First-principles data

* Bi$_{17}$GdSb$_6$Se$_{36}$ [Pm]: r2SCAN+rVV10 (remark: the magnetic order is undecided) largest site-resolved magnetic moment 6.99 Bohr magnetons, J$_s$ 0.05 T, E(lowest non-FM order) − E(FM) 0.0 meV per magnetic atom
* Zr12Sn2TaMoO32 [Fmm2]: r2SCAN meta-GGA (remark: the magnetic order is undecided) largest site-resolved magnetic moment 1.64 Bohr magnetons, J$_s$ 0.06 T, E(lowest non-FM order) − E(FM) 0.0 meV per magnetic atom
* In$_4$Mn$_{12}$B$_3$ [Im$\bar{3}$m]: r2SCAN meta-GGA largest site-resolved magnetic moment 3.35 Bohr magnetons, J$_s$ 1.72 T, Fermi-level spin polarization magnitude 33 %, E(lowest non-FM order) − E(FM) 33 meV per magnetic atom
* PbMn2Ti3O12 [P-421m]: r2SCAN+U largest site-resolved magnetic moment 2.61 Bohr magnetons, J$_s$ 0.00 T, E(lowest non-FM order) − E(FM) -0.9 meV per magnetic atom
* Au$_2$Fe$_3$ [I4/mmm]: r2SCAN meta-GGA largest site-resolved magnetic moment 3.11 Bohr magnetons, J$_s$ 1.43 T, Fermi-level spin polarization magnitude 36 %, E(lowest non-FM order) − E(FM) 17 meV per magnetic atom
* V$_3$Mg$_3$O$_8$ [R$\bar{3}$m]: r2SCAN meta-GGA largest site-resolved magnetic moment 1.24 Bohr magnetons, J$_s$ 0.00 T, E(lowest non-FM order) − E(FM) -14 meV per magnetic atom
* K3Li6BaMn2O8 [C2/c]: r2SCAN+U (remark: the magnetic order is undecided) largest site-resolved magnetic moment 3.82 Bohr magnetons, J$_s$ 0.00 T, E(lowest non-FM order) − E(FM) -2 meV per magnetic atom
* CaCu2(BO3)2 [I-42m]: r2SCAN meta-GGA largest site-resolved magnetic moment 0.66 Bohr magnetons, J$_s$ 0.00 T, E(lowest non-FM order) − E(FM) -18 meV per magnetic atom
* NaSr3CrRu2ReO16 [P-4m2]: r2SCAN meta-GGA largest site-resolved magnetic moment 0.79 Bohr magnetons, J$_s$ 0.00 T, E(lowest non-FM order) − E(FM) -3 meV per magnetic atom
* Al$_{16}$Ga$_7$In$_8$CuO$_{48}$ [P2]: HSE06 hybrid DFT (remark: the magnetic order is undecided) largest site-resolved magnetic moment 0.98 Bohr magnetons, J$_s$ 0.03 T
* LiNd3CuHf(SO4)4(TeO3)4 [P1]: HSE06 hybrid DFT (remark: 4f moments left out; the magnetic order is undecided) largest site-resolved magnetic moment 0.77 Bohr magnetons, J$_s$ 0.02 T
* AuMn$_5$Ag$_6$F$_{36}$ [P$\bar{1}$]: r2SCANh (remark: the magnetic order is undecided) largest site-resolved magnetic moment 2.44 Bohr magnetons, J$_s$ 0.19 T, E(lowest non-FM order) − E(FM) -13 meV per magnetic atom
* Cd$_7$MoAs$_{16}$ [I222]: r2SCAN+rVV10 largest site-resolved magnetic moment 2.52 Bohr magnetons, J$_s$ 0.00 T, E(lowest non-FM order) − E(FM) -2 meV per magnetic atom
* Zr$_2$ScN$_2$ [R$\bar{3}$m]: r2SCAN+rVV10 (remark: the magnetic order is undecided) largest site-resolved magnetic moment 0.06 Bohr magnetons, J$_s$ 0.08 T, Fermi-level spin polarization magnitude 34 %
* ScAg3Hg2 [P4/mmm]: r2SCAN meta-GGA (remark: the magnetic order is undecided) largest site-resolved magnetic moment 0.27 Bohr magnetons, J$_s$ 0.00 T, Fermi-level spin polarization magnitude 0.00 %, E(lowest non-FM order) − E(FM) -4 meV per magnetic atom
* BaCe2O4 [Cmcm]: r2SCAN meta-GGA (remark: the magnetic order is undecided) largest site-resolved magnetic moment 0.88 Bohr magnetons, J$_s$ 0.00 T, Fermi-level spin polarization magnitude 0.00 %, E(lowest non-FM order) − E(FM) 0.0 meV per magnetic atom
* GdBaO$_3$ [R$\bar{3}$c]: r2SCAN meta-GGA largest site-resolved magnetic moment 6.64 Bohr magnetons, J$_s$ 0.84 T, Fermi-level spin polarization magnitude 100 %, E(lowest non-FM order) − E(FM) 64 meV per magnetic atom
* CsLiNi12Sb2O18 [C2/m]: r2SCAN+U largest site-resolved magnetic moment 1.66 Bohr magnetons, J$_s$ 0.00 T, E(lowest non-FM order) − E(FM) -63 meV per magnetic atom
* TiMn$_8$Sr$_5$Ba$_4$O$_{27}$ [R3m]: r2SCAN+U largest site-resolved magnetic moment 2.57 Bohr magnetons, J$_s$ 0.00 T, E(lowest non-FM order) − E(FM) -81 meV per magnetic atom
* AuPt$_3$ [P4/mmm]: r2SCAN meta-GGA (remark: the magnetic order is undecided) largest site-resolved magnetic moment 0.35 Bohr magnetons, J$_s$ 0.15 T, Fermi-level spin polarization magnitude 19 %, E(lowest non-FM order) − E(FM) 0.0 meV per magnetic atom
* LaCaN$_3$ [Cm]: r2SCAN meta-GGA largest site-resolved magnetic moment 0.22 Bohr magnetons, J$_s$ 0.00 T, E(lowest non-FM order) − E(FM) -36 meV per magnetic atom
* Sr$_5$GdYAlB$_6$NO$_{17}$ [P1]: r2SCAN meta-GGA (remark: the magnetic order is undecided) largest site-resolved magnetic moment 6.89 Bohr magnetons, J$_s$ 0.21 T, E(lowest non-FM order) − E(FM) 0.0 meV per magnetic atom
* GaCo [P2$_1$3]: DFT (PBEsol) (remark: the magnetic order is undecided) largest site-resolved magnetic moment 0.38 Bohr magnetons, J$_s$ 0.17 T, Fermi-level spin polarization magnitude 19 %, E(lowest non-FM order) − E(FM) 0.0 meV per magnetic atom
* Ba24ThZr2RuO32 [P4/mmm]: r2SCANh (remark: the magnetic order is undecided) largest site-resolved magnetic moment 2.19 Bohr magnetons, J$_s$ 0.04 T